DFT results

rhombohedral TiAlGa2O6 (R3) | r2SCAN meta-GGA (remark: doubtful: it includes the strain energy of another functional's geometry) | mixing energy relative to TiAl3O6 and TiGa3O6 in the R3 structure 2.296 meV atom⁻¹